Relaxed structures from a DFT study of Cr on Mg's site in MgZn7Se8 (F-43m)

They can include metastable forms and reference structures, such as a clean host or a free molecule. Learned potentials proposed many of the starting structures, and made any amorphous part.

A periodic cell (CrMg7Se64Zn56, charge -1, atomic moments summing to 3.8 μB), relaxed in r2SCAN:
128
Lattice="-11.4043 0 11.4043 0 11.4043 11.4043 -11.4043 11.4043 0" pbc="T T T"
Zn -8.56 5.713 2.845
Se -4.277 4.278 4.278
Se -7.128 7.129 4.278
Se -9.979 9.977 4.273
Se -12.833 12.831 4.273
Zn -5.703 5.706 5.703
Zn -8.561 8.563 5.697
Zn -11.406 11.407 5.688
Zn -14.25 14.252 5.697
Se -7.129 4.278 7.13
Se -4.277 7.129 7.129
Se -12.833 9.977 7.128
Se -9.978 12.832 7.126
Se -9.944 7.159 7.16
Se -7.16 9.944 7.161
Se -15.65 12.866 7.16
Se -12.866 15.65 7.161
Zn -11.407 8.552 8.55
Zn -8.549 11.411 8.549
Zn -8.561 5.699 8.562
Zn -5.697 8.563 8.562
Zn -14.259 11.406 8.551
Zn -17.114 14.252 8.56
Zn -11.402 14.262 8.551
Zn -14.25 17.117 8.56
Se -7.159 7.159 9.945
Se -9.943 9.945 9.944
Se -12.863 12.864 9.947
Se -15.649 15.649 9.943
Se -9.977 4.271 9.98
Se -12.831 7.126 9.979
Se -15.684 9.978 9.979
Se -4.272 9.977 9.981
Se -18.539 12.832 9.978
Se -7.125 12.832 9.979
Se -9.978 15.685 9.978
Se -12.833 18.539 9.979
Cr -11.42 0.035 11.408
Zn -11.405 5.689 11.406
Zn -14.26 8.552 11.403
Zn -8.55 8.552 11.407
Zn -17.124 11.408 11.406
Mg -11.404 11.402 11.405
Zn -5.688 11.407 11.406
Zn -19.975 14.241 11.435
Zn -14.259 14.261 11.408
Zn -8.551 14.262 11.402
Mg -17.106 17.105 11.409
Zn -11.406 17.126 11.406
Zn -14.239 19.977 11.437
Se -12.832 4.27 12.833
Se -9.978 7.126 12.832
Se -18.539 9.978 12.833
Se -7.127 9.977 12.834
Se -15.684 12.833 12.833
Se -4.272 12.831 12.834
Se -12.833 15.684 12.834
Se -9.978 18.539 12.834
Se -15.65 7.16 12.866
Se -12.865 9.945 12.866
Se -21.347 12.865 12.867
Se -9.946 12.865 12.864
Se -7.16 15.649 12.867
Se -18.559 15.656 12.869
Se -15.657 18.558 12.869
Se -12.859 21.354 12.86
Zn -14.249 5.699 14.25
Zn -17.114 8.563 14.249
Zn -19.975 11.435 14.243
Zn -22.782 14.24 14.24
Zn -11.435 19.977 14.241
Zn -14.237 22.782 14.238
Zn -11.403 8.552 14.261
Zn -14.26 11.411 14.26
Zn -8.551 11.406 14.26
Zn -17.114 14.264 14.264
Zn -11.408 14.262 14.26
Zn -5.696 14.252 14.25
Zn -19.953 17.104 14.261
Zn -14.264 17.115 14.264
Zn -17.103 19.954 14.262
Se -9.943 15.649 15.65
Se -12.865 7.159 15.652
Se -15.649 9.944 15.65
Se -9.978 9.978 15.685
Se -12.832 12.833 15.686
Se -18.557 12.868 15.658
Se -7.159 12.866 15.651
Se -21.345 15.655 15.655
Se -15.683 15.681 15.685
Se -18.532 18.531 15.684
Se -12.869 18.558 15.659
Se -15.654 21.345 15.655
Zn -14.249 8.563 17.115
Mg -17.106 11.408 17.107
Zn -11.406 11.408 17.125
Zn -19.952 14.263 17.102
Zn -14.263 14.264 17.114
Zn -8.56 14.252 17.115
Mg -22.804 17.106 17.108
Zn -17.108 17.109 17.108
Mg -11.408 17.105 17.108
Zn -19.954 19.955 17.113
Zn -14.262 19.953 17.103
Mg -17.107 22.804 17.108
Se -12.832 9.977 18.541
Se -9.977 12.832 18.54
Se -18.532 15.681 18.533
Se -15.682 18.53 18.533
Se -15.657 12.868 18.558
Se -12.869 15.656 18.56
Se -21.347 18.56 18.56
Se -18.561 21.346 18.562
Zn -14.243 11.434 19.974
Zn -11.433 14.243 19.974
Zn -17.102 14.263 19.952
Zn -19.952 17.116 19.953
Zn -14.261 17.104 19.953
Zn -22.781 19.98 19.98
Zn -17.113 19.955 19.954
Zn -19.98 22.781 19.981
Se -12.871 12.87 21.343
Se -15.654 15.655 21.346
Se -18.558 18.56 21.348
Se -21.362 21.361 21.363
Zn -14.24 14.241 22.783
Mg -17.107 17.106 22.805
Zn -19.979 19.98 22.781

A periodic cell (CrMg7Se64Zn56, charge +1, atomic moments summing to 2.6 μB), relaxed in r2SCAN with forces of up to 0.12 eV/Å left:
128
Lattice="-11.4043 0 11.4043 0 11.4043 11.4043 -11.4043 11.4043 0" pbc="T T T"
Zn -8.58 8.57 0.044
Zn -5.678 2.847 2.845
Zn -0.044 2.842 2.842
Zn -8.583 11.366 2.833
Zn -8.524 5.682 2.859
Zn -11.352 8.48 2.927
Zn -14.244 11.415 2.868
Se -4.255 4.275 4.267
Se -7.114 7.133 4.27
Se -9.967 9.962 4.301
Se -12.822 12.817 4.291
Zn -8.523 2.863 5.681
Mg -11.384 5.698 5.705
Zn -5.679 5.717 5.689
Zn -8.523 8.549 5.722
Zn -14.258 8.551 5.724
Zn -11.395 11.395 5.722
Zn -8.559 14.247 5.701
Zn -14.256 14.258 5.712
Mg -11.395 17.1 5.703
Se -7.11 4.285 7.119
Se -4.255 7.136 7.128
Se -12.832 9.975 7.134
Se -9.974 12.826 7.136
Se -9.937 7.165 7.164
Se -7.141 9.952 7.174
Se -15.647 12.856 7.16
Se -12.856 15.644 7.164
Zn -11.361 2.924 8.486
Zn -5.688 2.865 8.542
Zn -8.523 5.726 8.543
Zn -8.58 0.045 8.57
Zn -14.263 5.722 8.557
Zn -17.126 8.572 8.575
Zn -11.396 8.561 8.553
Zn -5.678 8.562 8.557
Zn -0.039 8.564 8.566
Zn -14.251 11.411 8.556
Zn -8.55 11.402 8.559
Zn -11.405 14.25 8.559
Zn -5.709 14.254 8.555
Zn -14.256 17.099 8.551
Zn -8.561 17.108 8.563
Se -9.941 9.946 9.947
Se -12.86 12.86 9.949
Se -9.969 4.297 9.964
Se -12.829 7.137 9.973
Se -7.136 7.17 9.953
Se -15.678 9.983 9.978
Se -4.24 9.988 9.993
Se -18.53 12.834 9.975
Se -7.121 12.824 9.982
Se -15.645 15.647 9.952
Se -9.975 15.671 9.982
Se -12.822 18.518 9.991
Zn -8.585 2.832 11.362
Zn -14.248 2.874 11.417
Zn -11.39 5.73 11.39
Zn -14.252 8.564 11.404
Zn -8.544 8.562 11.397
Zn -17.093 11.416 11.396
Mg -11.402 11.402 11.404
Zn -5.699 11.404 11.405
Cr -0.15 11.408 11.391
Zn -8.551 14.249 11.408
Zn -14.25 14.253 11.401
Mg -17.113 17.091 11.416
Zn -11.397 17.087 11.415
Zn -14.245 19.941 11.397
Se -12.817 4.29 12.816
Se -9.968 7.136 12.828
Se -18.531 9.989 12.82
Se -7.117 9.978 12.83
Se -21.461 12.755 12.771
Se -15.679 12.833 12.829
Se -4.241 12.814 12.819
Se -12.833 15.674 12.835
Se -9.97 18.506 12.847
Se -15.646 7.167 12.854
Se -12.86 9.948 12.862
Se -9.943 12.859 12.861
Se -18.608 15.613 12.852
Se -7.143 15.632 12.857
Se -15.637 18.569 12.872
Se -12.751 21.331 12.884
Zn -17.098 8.564 14.247
Zn -11.401 8.562 14.25
Zn -14.252 11.407 14.248
Zn -8.545 11.412 14.248
Zn -17.125 14.241 14.244
Zn -11.398 14.255 14.249
Zn -14.25 5.722 14.252
Zn -8.561 5.701 14.25
Zn -5.71 8.552 14.258
Zn -14.259 17.089 14.259
Se -12.847 7.163 15.648
Se -15.643 9.954 15.643
Se -18.606 12.849 15.616
Se -7.138 12.854 15.64
Se -21.358 15.617 15.621
Se -9.937 15.642 15.643
Se -15.634 21.339 15.641
Se -9.969 9.982 15.674
Se -12.831 12.836 15.674
Se -15.706 15.671 15.674
Se -18.544 18.529 15.685
Se -12.88 18.546 15.668
Zn -14.246 8.562 17.095
Zn -8.565 8.561 17.113
Mg -17.116 11.411 17.09
Zn -11.389 11.422 17.082
Zn -14.263 14.255 17.092
Zn -17.115 17.107 17.111
Mg -17.111 22.795 17.119
Se -12.816 9.993 18.522
Se -9.969 12.847 18.514
Se -18.544 15.678 18.535
Se -12.885 15.666 18.549
Se -15.708 18.542 18.546
Se -15.647 12.866 18.566
Se -21.361 18.587 18.593
Se -18.605 21.36 18.598
Zn -14.252 11.396 19.935
Se -12.794 12.892 21.318
Se -15.644 15.644 21.346
Se -18.605 18.594 21.365
Se -21.449 21.437 21.45
Mg -17.115 17.118 22.803

A periodic cell (CrMg3Se32Zn28, charge +2, net moment 2 μB), relaxed in HSE06 with forces of up to 0.10 eV/Å left:
64
Lattice="0 11.4043 0 -11.4043 0 0 0 0 11.4043" pbc="T T T"
Mg -5.695 5.708 0.002
Zn -2.872 2.867 0.068
Zn -8.534 8.53 0.067
Se -1.335 10.066 1.333
Se -10.037 1.364 1.377
Se -4.284 1.42 1.418
Se -7.178 4.224 1.44
Se -1.418 4.284 1.417
Se -9.981 7.117 1.417
Se -4.211 7.19 1.441
Se -7.117 9.982 1.417
Zn -2.858 0.064 2.856
Zn -5.708 2.854 2.853
Zn -0.07 2.868 2.871
Zn -8.547 5.693 2.853
Zn -2.852 5.71 2.851
Zn -11.336 8.544 2.855
Zn -5.692 8.548 2.852
Zn -8.533 11.332 2.87
Se -7.181 1.446 4.221
Se -9.955 4.221 4.221
Se -1.441 7.191 4.21
Se -4.211 9.959 4.21
Se -1.419 1.419 4.283
Se -4.269 4.274 4.268
Se -7.126 7.132 4.269
Se -9.981 9.982 4.283
Zn -8.552 2.85 5.701
Zn -2.853 2.854 5.707
Zn -5.7 5.7 5.699
Mg -0.003 5.708 5.694
Zn -8.547 8.548 5.707
Zn -2.853 8.548 5.691
Zn -11.402 11.402 5.701
Mg -5.695 11.397 5.694
Se -9.982 1.418 7.12
Se -7.128 4.274 7.128
Se -4.27 7.131 7.126
Se -1.418 9.982 7.116
Se -4.223 1.446 7.179
Se -1.44 4.224 7.177
Se -9.954 7.179 7.179
Se -7.178 9.96 7.177
Zn -8.542 0.052 8.54
Zn -11.349 2.859 8.539
Zn -2.854 5.693 8.546
Zn -5.709 8.547 8.546
Zn -0.068 8.53 8.532
Zn -2.872 11.332 8.532
Zn -5.702 2.849 8.552
Zn -8.552 5.699 8.552
Se -7.122 1.418 9.981
Se -1.376 1.36 10.039
Se -4.222 4.222 9.955
Se -9.982 4.278 9.981
Se -1.418 7.117 9.98
Se -7.18 7.18 9.954
Se -10.042 10.026 10.039
Se -4.284 9.982 9.98
Zn -8.54 2.86 11.348
Zn -2.856 8.543 11.335
Cr -11.383 0.019 11.386
Zn -11.401 5.698 11.4
Zn -5.702 11.402 11.401

A periodic cell (CrMg3Se32Zn28, charge +1, net moment 3 μB), relaxed in HSE06:
64
Lattice="0 11.4043 0 -11.4043 0 0 0 0 11.4043" pbc="T T T"
Zn -2.833 2.836 0.032
Zn -8.565 8.569 0.032
Cr -0.04 11.36 0.041
Se -9.994 1.407 1.333
Se -4.27 1.418 1.421
Se -7.167 4.235 1.441
Se -1.418 4.283 1.417
Se -9.983 7.132 1.421
Se -7.117 9.982 1.418
Se -4.251 7.149 1.461
Se -1.46 9.943 1.459
Zn -0.033 2.836 2.833
Zn -5.703 2.851 2.841
Zn -8.55 5.698 2.841
Zn -8.564 11.368 2.833
Zn -2.881 0.009 2.88
Zn -2.859 5.691 2.858
Zn -11.392 8.522 2.878
Zn -5.709 8.54 2.859
Se -7.178 1.449 4.209
Se -9.953 4.223 4.209
Se -1.422 1.418 4.269
Se -4.277 4.265 4.276
Se -7.136 7.123 4.276
Se -1.462 7.149 4.251
Se -4.253 9.939 4.252
Se -9.982 9.978 4.268
Zn -11.399 0.001 5.696
Mg -5.704 0.013 5.703
Zn -8.542 2.86 5.681
Zn -2.842 2.851 5.702
Mg -11.388 5.698 5.703
Zn -5.701 5.7 5.699
Zn -2.86 8.541 5.708
Zn -8.55 8.558 5.702
Se -9.966 1.435 7.101
Se -7.123 4.278 7.122
Se -4.277 7.123 7.135
Se -1.419 9.982 7.116
Se -4.209 1.449 7.177
Se -1.441 4.234 7.166
Se -9.953 7.192 7.178
Se -7.167 9.959 7.166
Zn -8.531 0.054 8.53
Zn -11.348 2.868 8.531
Zn -5.682 2.86 8.541
Zn -8.542 5.719 8.541
Zn -2.842 5.698 8.549
Zn -5.703 8.558 8.548
Zn -0.033 8.569 8.564
Zn -2.833 11.368 8.563
Se -7.102 1.435 9.965
Se -1.334 1.406 9.994
Se -4.209 4.223 9.952
Se -9.966 4.298 9.965
Se -1.422 7.132 9.982
Se -7.179 7.191 9.952
Se -4.27 9.978 9.981
Se -9.993 10.069 9.992
Zn -8.531 2.869 11.347
Zn -5.697 0.001 11.398
Zn -11.399 5.703 11.398
Mg -5.703 5.699 11.387
Zn -2.879 8.522 11.391

A periodic cell (CrMg3Se32Zn28, net moment 4 μB), relaxed in HSE06 with forces of up to 0.15 eV/Å left:
64
Lattice="0 11.4043 0 -11.4043 0 0 0 0 11.4043" pbc="T T T"
Zn -8.549 2.846 0.011
Zn -2.848 8.558 0.016
Se -4.263 1.422 1.415
Se -7.142 4.261 1.446
Se -1.416 4.254 1.412
Se -9.98 7.142 1.414
Se -4.252 7.146 1.449
Se -7.132 9.978 1.418
Se -9.922 1.434 1.462
Se -1.458 9.958 1.464
Zn -5.692 2.852 2.837
Zn -8.552 5.709 2.837
Zn -2.849 5.684 2.838
Zn -5.711 8.543 2.842
Zn -11.391 2.835 2.851
Zn -0.011 8.553 2.858
Zn -8.538 11.398 2.873
Zn -2.861 11.395 2.866
Se -9.945 4.257 4.24
Se -1.457 7.142 4.244
Se -4.259 9.938 4.249
Se -1.423 1.425 4.274
Se -7.136 1.462 4.25
Se -4.27 4.273 4.273
Se -7.131 7.128 4.276
Se -9.975 9.974 4.277
Mg -5.697 -0.001 5.702
Zn -2.846 2.85 5.707
Zn -8.54 2.865 5.687
Mg -11.396 5.706 5.703
Zn -5.702 5.699 5.701
Zn -8.555 8.55 5.711
Zn -2.864 8.532 5.692
Zn -11.402 11.402 5.701
Se -9.965 1.437 7.108
Se -7.125 4.283 7.132
Se -4.279 7.122 7.134
Se -1.433 9.968 7.108
Se -4.251 1.457 7.153
Se -1.447 4.252 7.155
Se -9.951 7.161 7.169
Se -7.15 9.951 7.155
Zn -8.542 0.022 8.534
Zn -11.392 2.844 8.541
Zn -2.863 11.38 8.532
Zn -5.697 2.852 8.557
Zn -8.558 5.701 8.562
Zn -2.845 5.698 8.559
Zn -5.708 8.551 8.56
Zn -0.013 8.569 8.556
Se -1.416 1.392 9.909
Se -9.99 10.029 9.936
Se -7.124 1.429 9.976
Se -4.225 4.23 9.955
Se -9.977 4.266 9.98
Se -1.423 7.138 9.979
Se -7.18 7.177 9.957
Se -4.272 9.973 9.977
Cr -11.402 0.013 11.401
Zn -2.815 2.805 11.384
Mg -5.698 5.706 11.379
Zn 0 5.7 11.4
Zn -8.591 8.595 11.393
Zn -5.701 11.401 11.401

A periodic cell (CrMg3Se32Zn28, charge -1, net moment 5 μB), relaxed in HSE06:
64
Lattice="0 11.4043 0 -11.4043 0 0 0 0 11.4043" pbc="T T T"
Cr -0.001 -0.001 -0.001
Zn -8.566 2.834 0.022
Zn -2.833 8.568 0.022
Se -4.27 1.429 1.424
Se -7.145 4.258 1.449
Se -1.426 4.273 1.425
Se -9.972 7.131 1.423
Se -4.253 7.15 1.45
Se -7.127 9.975 1.423
Se -9.938 1.458 1.457
Se -1.456 9.943 1.455
Zn -8.567 0.019 2.834
Zn -11.378 2.832 2.832
Zn -5.703 2.846 2.845
Zn -8.553 5.7 2.846
Zn -2.847 5.7 2.846
Zn -5.701 8.553 2.847
Zn -0.023 8.568 2.832
Zn -2.833 11.377 2.831
Se -1.425 1.429 4.269
Se -7.148 1.453 4.253
Se -9.947 4.254 4.252
Se -4.271 4.275 4.27
Se -7.124 7.128 4.272
Se -1.451 7.15 4.252
Se -4.251 9.95 4.251
Se -9.973 9.975 4.271
Zn -8.556 2.845 5.702
Zn -2.846 2.847 5.702
Mg -11.4 5.705 5.698
Zn -5.701 5.698 5.7
Zn -8.553 8.554 5.702
Zn -2.848 8.553 5.7
Zn -11.403 11.401 5.7
Mg -5.698 11.402 5.698
Se -9.974 1.427 7.127
Se -4.254 1.453 7.147
Se -7.126 4.276 7.125
Se -1.45 4.258 7.144
Se -4.274 7.127 7.122
Se -9.947 7.15 7.148
Se -7.145 9.95 7.145
Se -1.424 9.975 7.126
Zn -2.835 0.02 8.567
Zn -5.703 2.846 8.555
Zn -0.023 2.834 8.566
Zn -8.556 5.7 8.555
Zn -2.847 5.7 8.552
Zn -11.38 8.569 8.569
Zn -5.702 8.554 8.552
Zn -8.568 11.378 8.567
Se -1.458 1.458 9.938
Se -4.252 4.254 9.945
Se -7.148 7.15 9.946
Se -9.943 9.946 9.942
Se -7.128 1.426 9.972
Se -9.973 4.274 9.972
Se -1.424 7.131 9.971
Se -4.271 9.976 9.972
Zn -2.834 2.832 11.377
Mg -5.698 5.705 11.398
Zn 0.001 5.701 11.402
Zn -8.569 8.569 11.378
Zn -5.701 11.401 11.402

A periodic cell (CrMg3Se32Zn28, charge +4), relaxed in HSE06 with forces of up to 0.12 eV/Å left:
64
Lattice="0 11.4043 0 -11.4043 0 0 0 0 11.4043" pbc="T T T"
Zn -2.936 2.934 0.113
Zn -8.467 8.465 0.111
Se -1.232 10.167 1.23
Se -10.108 1.293 1.284
Se -4.292 1.416 1.406
Se -1.41 4.285 1.409
Se -9.985 7.11 1.406
Se -7.116 9.99 1.41
Se -7.182 4.22 1.451
Se -4.226 7.176 1.464
Zn -5.71 2.866 2.864
Zn -0.113 2.935 2.935
Zn -8.535 5.692 2.864
Zn -2.866 5.692 2.865
Zn -5.71 8.534 2.865
Zn -8.467 11.289 2.935
Zn -2.98 0.154 2.978
Zn -11.25 8.426 2.974
Se -7.177 1.46 4.222
Se -9.941 4.224 4.222
Se -1.465 7.175 4.226
Se -4.228 9.936 4.228
Se -1.407 1.416 4.29
Se -4.274 4.272 4.273
Se -7.129 7.127 4.273
Se -9.985 9.994 4.29
Zn -11.399 0.001 5.709
Zn -8.534 2.867 5.7
Zn -2.865 2.866 5.708
Mg -11.402 5.696 5.703
Zn -5.699 5.702 5.699
Zn -8.535 8.535 5.708
Zn -2.866 8.534 5.709
Mg -5.706 11.403 5.705
Se -9.979 1.421 7.105
Se -7.122 4.278 7.121
Se -4.274 7.127 7.129
Se -1.41 9.991 7.116
Se -4.223 1.46 7.175
Se -1.452 4.219 7.181
Se -9.941 7.178 7.175
Se -7.182 9.948 7.181
Zn -8.475 0.119 8.474
Zn -11.281 2.926 8.473
Zn -5.7 2.868 8.532
Zn -8.532 5.701 8.531
Zn -2.866 5.692 8.535
Zn -5.709 8.535 8.534
Zn -0.112 8.464 8.465
Zn -2.937 11.289 8.465
Se -4.223 4.224 9.941
Se -7.177 7.178 9.94
Se -7.105 1.422 9.978
Se -9.978 4.295 9.977
Se -1.407 7.11 9.984
Se -4.291 9.993 9.984
Se -1.284 1.292 10.107
Se -10.108 10.116 10.107
Zn -8.474 2.926 11.28
Zn -2.972 8.429 11.251
Cr -11.379 0.022 11.378
Zn -5.71 0.001 11.398
Zn -11.398 5.691 11.397
Mg -5.704 5.698 11.401

A periodic cell (CrMg3Se32Zn28, charge +4), relaxed in HSE06:
64
Lattice="0 11.4043 0 -11.4043 0 0 0 0 11.4043" pbc="T T T"
Zn -0.009 5.698 0.007
Zn -5.703 11.392 0.007
Zn -2.871 2.869 0.057
Zn -8.532 8.53 0.057
Se -1.346 10.055 1.346
Se -10.033 1.368 1.37
Se -4.285 1.429 1.42
Se -7.175 4.226 1.444
Se -1.422 4.289 1.421
Se -9.972 7.116 1.42
Se -7.112 9.979 1.421
Se -4.21 7.19 1.452
Zn -2.877 0.064 2.876
Zn -5.711 2.855 2.86
Zn -0.058 2.87 2.87
Zn -8.546 5.69 2.86
Zn -2.859 5.695 2.858
Zn -11.337 8.525 2.875
Zn -5.706 8.541 2.858
Zn -8.531 11.343 2.87
Se -7.179 1.453 4.215
Se -9.947 4.222 4.215
Se -1.452 7.19 4.211
Se -4.211 9.948 4.211
Se -1.42 1.429 4.284
Se -4.272 4.278 4.271
Se -7.122 7.129 4.271
Se -9.972 9.981 4.284
Mg -5.702 0.004 5.7
Zn -8.544 2.857 5.697
Zn -2.861 2.854 5.71
Mg -11.397 5.699 5.7
Zn -5.7 5.7 5.7
Zn -8.547 8.539 5.71
Zn -2.859 8.542 5.705
Zn -0.009 11.392 5.703
Se -9.972 1.429 7.112
Se -7.121 4.279 7.12
Se -4.272 7.129 7.121
Se -1.421 9.98 7.112
Se -4.216 1.453 7.178
Se -1.445 4.225 7.175
Se -9.948 7.185 7.178
Se -7.176 9.956 7.175
Zn -8.539 0.045 8.539
Zn -11.356 2.862 8.539
Zn -5.7 2.857 8.543
Zn -8.543 5.701 8.543
Zn -2.862 5.69 8.546
Zn -5.711 8.539 8.546
Zn -0.058 8.529 8.531
Zn -2.872 11.343 8.531
Se -4.216 4.222 9.947
Se -7.179 7.185 9.947
Se -7.112 1.429 9.971
Se -1.369 1.367 10.03
Se -9.971 4.289 9.971
Se -1.421 7.116 9.971
Se -10.033 10.031 10.03
Se -4.285 9.98 9.971
Zn -2.875 8.526 11.336
Cr -11.388 0.013 11.388
Zn -8.539 2.862 11.355
Mg -5.701 5.7 11.396

A periodic cell (CrMg3Se32Zn28, charge -2), relaxed in HSE06:
64
Lattice="0 11.4043 0 -11.4043 0 0 0 0 11.4043" pbc="T T T"
Zn -8.568 2.832 0.007
Mg -5.706 5.695 0.02
Cr -0.049 11.352 0.056
Se -10.021 1.38 1.377
Se -4.26 1.439 1.418
Se -1.412 4.283 1.422
Se -9.961 7.141 1.418
Se -7.119 9.99 1.422
Se -1.428 9.973 1.444
Se -7.166 4.235 1.467
Se -4.23 7.172 1.453
Zn -8.568 0.021 2.819
Zn -2.83 0.019 2.842
Zn -11.381 2.832 2.819
Zn -5.683 2.864 2.846
Zn -8.538 5.717 2.846
Zn -11.381 8.572 2.842
Zn -2.838 5.703 2.851
Zn -5.699 8.563 2.851
Se -7.152 1.455 4.238
Se -9.947 4.249 4.238
Se -1.441 7.171 4.242
Se -4.231 9.959 4.242
Se -1.407 1.439 4.273
Se -4.265 4.287 4.276
Se -7.114 7.135 4.276
Se -9.961 9.994 4.273
Zn -11.39 0.01 5.702
Zn -8.551 2.85 5.705
Zn -2.834 2.864 5.694
Zn -5.695 5.705 5.707
Mg -0.006 5.695 5.718
Zn -8.536 8.566 5.694
Zn -2.839 8.563 5.71
Mg -5.706 11.395 5.717
Se -9.97 1.43 7.133
Se -7.12 4.28 7.13
Se -4.264 7.136 7.126
Se -1.411 9.99 7.13
Se -4.227 1.456 7.163
Se -1.456 4.237 7.178
Se -9.945 7.174 7.163
Se -7.163 9.944 7.177
Zn -2.81 0.022 8.579
Zn -11.401 2.834 8.579
Zn -5.696 2.851 8.562
Zn -8.549 5.706 8.561
Zn -2.835 5.72 8.552
Zn -11.379 8.591 8.579
Zn -5.68 8.566 8.551
Zn -8.567 11.403 8.578
Se -7.121 1.43 9.982
Se -1.368 1.383 10.03
Se -4.228 4.25 9.958
Se -9.97 4.28 9.982
Se -1.406 7.142 9.975
Se -7.151 7.174 9.958
Se -10.019 10.034 10.03
Se -4.259 9.995 9.975
Zn -5.691 0.01 11.403
Zn -2.81 2.834 11.39
Zn -11.39 5.71 11.403
Zn -8.567 8.591 11.391
Zn -2.827 8.574 11.397

A periodic cell (CrMg3Se32Zn28, charge +4, net moment 4 μB), relaxed in HSE06:
64
Lattice="0 11.4043 0 -11.4043 0 0 0 0 11.4043" pbc="T T T"
Zn -0.006 5.698 0.004
Zn -5.703 11.395 0.004
Zn -2.875 2.874 0.062
Zn -8.527 8.526 0.062
Se -10.024 1.377 1.388
Se -4.286 1.43 1.423
Se -7.175 4.226 1.442
Se -1.422 4.295 1.422
Se -9.971 7.115 1.423
Se -4.215 7.186 1.445
Se -7.106 9.979 1.422
Se -1.354 10.047 1.352
Zn -2.868 0.055 2.867
Zn -5.712 2.855 2.859
Zn -0.062 2.874 2.874
Zn -8.545 5.687 2.86
Zn -2.858 5.707 2.857
Zn -11.345 8.533 2.866
Zn -5.695 8.543 2.857
Zn -8.526 11.339 2.875
Se -7.176 1.455 4.219
Se -9.947 4.225 4.219
Se -1.445 7.186 4.215
Se -4.215 9.956 4.215
Se -1.423 1.43 4.285
Se -4.27 4.282 4.269
Se -7.119 7.13 4.27
Se -9.971 9.978 4.285
Mg -5.7 0.001 5.698
Zn -8.548 2.853 5.698
Zn -2.861 2.855 5.712
Mg -11.4 5.702 5.698
Zn -5.706 5.695 5.705
Zn -8.546 8.54 5.712
Zn -2.858 8.543 5.693
Zn -0.006 11.395 5.702
Se -9.975 1.426 7.113
Se -7.124 4.277 7.123
Se -4.271 7.13 7.118
Se -1.422 9.979 7.106
Se -4.22 1.455 7.175
Se -1.443 4.226 7.174
Se -9.947 7.181 7.176
Se -7.175 9.958 7.174
Zn -8.539 0.045 8.538
Zn -11.355 2.863 8.538
Zn -5.699 2.854 8.547
Zn -8.548 5.702 8.547
Zn -2.861 5.687 8.544
Zn -5.714 8.54 8.544
Zn -0.063 8.525 8.526
Zn -2.876 11.338 8.526
Se -4.22 4.225 9.946
Se -7.176 7.181 9.946
Se -7.114 1.426 9.973
Se -1.388 1.375 10.024
Se -9.975 4.287 9.974
Se -1.424 7.114 9.97
Se -10.026 10.013 10.024
Se -4.286 9.977 9.97
Zn -2.868 8.533 11.343
Cr -11.383 0.018 11.383
Zn -8.538 2.863 11.354
Mg -5.699 5.702 11.4

A periodic cell (CrMg3Se32Zn28, charge -2, net moment 4 μB), relaxed in HSE06 with forces of up to 0.14 eV/Å left:
64
Lattice="0 11.4043 0 -11.4043 0 0 0 0 11.4043" pbc="T T T"
Zn -8.559 2.841 0.013
Mg -5.701 5.701 0
Zn -2.836 8.564 0.014
Cr -0.002 11.401 0.001
Se -4.273 1.427 1.423
Se -1.424 4.276 1.424
Se -9.975 7.127 1.425
Se -7.124 9.976 1.425
Se -9.927 1.475 1.47
Se -7.148 4.251 1.457
Se -4.25 7.151 1.457
Se -1.472 9.927 1.468
Zn -8.567 0.015 2.839
Zn -11.384 2.837 2.837
Zn -5.696 2.848 2.845
Zn -8.55 5.706 2.844
Zn -0.017 8.566 2.831
Zn -2.83 11.387 2.828
Zn -2.849 5.693 2.852
Zn -5.705 8.553 2.851
Se -1.456 7.152 4.249
Se -4.245 9.947 4.247
Se -1.422 1.425 4.269
Se -7.15 1.457 4.252
Se -9.942 4.254 4.251
Se -4.275 4.274 4.275
Se -7.125 7.127 4.275
Se -9.977 9.976 4.271
Zn -8.559 2.843 5.709
Zn -2.842 2.847 5.69
Zn -5.7 5.702 5.699
Mg -0.001 5.701 5.701
Zn -8.553 8.558 5.692
Zn -2.847 8.555 5.707
Zn -11.402 11.403 5.698
Mg -5.7 11.398 5.698
Se -9.976 1.423 7.128
Se -4.251 1.457 7.145
Se -1.456 4.25 7.146
Se -7.126 4.277 7.124
Se -4.274 7.128 7.123
Se -9.944 7.153 7.147
Se -7.149 9.944 7.146
Se -1.424 9.979 7.128
Zn -2.84 5.708 8.544
Zn -5.696 8.556 8.548
Zn -2.842 0.015 8.567
Zn -5.705 2.846 8.553
Zn -0.018 2.838 8.562
Zn -8.56 5.694 8.556
Zn -11.385 8.565 8.568
Zn -8.558 11.384 8.56
Se -1.473 1.473 9.928
Se -4.25 4.256 9.939
Se -7.149 7.15 9.941
Se -9.926 9.931 9.927
Se -7.124 1.427 9.973
Se -9.976 4.273 9.974
Se -1.424 7.128 9.973
Se -4.275 9.974 9.974
Zn -5.699 -0.001 11.401
Zn -2.841 2.839 11.384
Zn -11.402 5.703 11.401
Zn -8.565 8.562 11.387
